crystal; symmetry; system; theory; V/N [Å³ per atom]
V3Ta2; Fmmm; P = 12 GPa; HSE06; 14.4
CdPbSTe; Pmm2; -; MS0; 29.8